Calculated properties

Calculations on Au2CdSiSe2Te2 in C2 with DFT-PBEsol yield a formation energy of -0.13 eV/atom.
Calculations on Al<sub>5</sub>InN<sub>6</sub> in P31m with DFT-PBEsol yield a formation energy of -1.25 eV/atom.
With r²SCAN-L, we obtain for AlAu<sub>2</sub>LiZn in P3m1 a formation energy of -0.38 eV/atom.
Calculations on Ba<sub>2</sub>BrP in R-3m with PET-OMat-S (machine-learned potential) yield a formation energy of -1.64 eV/atom.
With vdW-DF3-opt1, we obtain for Ca<sub>2</sub>Cl<sub>3</sub>I in Cm a formation energy of -2.46 eV/atom.
With optB86b-vdW, we obtain for C<sub>2</sub>HfV<sub>2</sub> in R-3m a formation energy of -0.63 eV/atom.
Calculations on HfPtSe<sub>6</sub>Sn in Cm with DFT-r2SCAN (remark: doubtful: it includes the strain energy of another functional's geometry) yield a formation energy of -0.78 eV/atom.
Calculations on TiZr<sub>2</sub> in P6/mmm with DFT-PBEsol yield a formation energy of 0.05 eV/atom.
With DFT-HSE06, we obtain for Ta2Ni2Ga in Cmmm (remark: doubtful: it includes the strain energy of another functional's geometry) a formation energy of -0.26 eV/atom.
With SevenNet-l3i5 (machine-learned potential), we obtain for Ga<sub>2</sub>HfNi<sub>4</sub>Y in P-6m2 a formation energy of -0.58 eV/atom.
With PET-OMat-S (machine-learned potential), we obtain for La2 Nd1 Pd4 Y1 in Cm, No. 8 a formation energy of -0.84 eV/atom.
With RPA@r²SCAN, we obtain for AlNbPtRu in I-4m2 a formation energy of -0.66 eV/atom.
Calculations on BrHHfTe in R3m with RPA@r²SCAN yield a formation energy of -1.02 eV/atom.
With DFT-HSE06, we obtain for Nb<sub>2</sub>O<sub>6</sub>Sr in C2/m a formation energy of -2.96 eV/atom.
Calculations on TaW<sub>3</sub> in P2/m with DFT-r2SCAN yield a formation energy of -0.08 eV/atom.
With WC, we obtain for Cd<sub>3</sub>S<sub>2</sub>Te<sub>2</sub>Zn in Pmm2 (remark: doubtful: it includes the strain energy of another functional's geometry) a formation energy of -0.48 eV/atom.
Calculations on NiY<sub>2</sub>Zn in P4/mmm with optB86b-vdW yield a formation energy of -0.41 eV/atom.
With DFT-PBEsol, we obtain for WFe2Ni in P4/mmm a formation energy of -0.05 eV/atom.
Calculations on CHfNbSn in P-6m2 with DFT-PBEsol yield a formation energy of -0.68 eV/atom.
With TPSS, we obtain for BaN<sub>2</sub>Si in I-42d a formation energy of -1.15 eV/atom.
With MACE-MPA-0 (machine-learned potential), we obtain for AgBaCuO<sub>2</sub> in C2/c a formation energy of -1.34 eV/atom.
With WC, we obtain for NaNbS<sub>2</sub> in P-6m2 (remark: doubtful: it includes the strain energy of another functional's geometry) a formation energy of -1.40 eV/atom.
With HSE06+D3(BJ), we obtain for AlGa<sub>3</sub>SSe<sub>2</sub>Te in Pm a formation energy of -0.64 eV/atom.
Calculations on Au2CdGeTe4 in I-42m with DFT-r2SCAN yield a formation energy of -0.15 eV/atom.
Calculations on Cs<sub>2</sub>S<sub>4</sub>ScY in P-3m1 with PET-OMat-S (machine-learned potential) yield a formation energy of -1.77 eV/atom.
Calculations on Al<sub>2</sub>NiPdTa<sub>2</sub> in C2/m with r²SCAN+rVV10 yield a formation energy of -0.48 eV/atom.
With MACE-MPA-0 (machine-learned potential), we obtain for Ag<sub>3</sub>Co<sub>4</sub>Si<sub>4</sub> in I-43m a formation energy of -0.08 eV/atom.
Calculations on Zn4VPN6 in Cm with DFT-r2SCAN yield a formation energy of -0.57 eV/atom.
Calculations on Lu<sub>2</sub>Se<sub>4</sub>Sr in Fd-3m with MACE-MPA-0 (machine-learned potential) yield a formation energy of -1.85 eV/atom.
With BLYP, we obtain for Ge<sub>11</sub>Sn<sub>5</sub> in P3m1 (remark: doubtful: it includes the strain energy of another functional's geometry) a formation energy of 0.15 eV/atom.
Calculations on Au<sub>3</sub>Hg<sub>2</sub>In<sub>3</sub>Te<sub>8</sub> in P-4 with DFT-PBEsol yield a formation energy of -0.16 eV/atom.
Calculations on Cl<sub>4</sub>Cs<sub>2</sub>Mg in I4/mmm with DFT-HSE06 yield a formation energy of -2.08 eV/atom.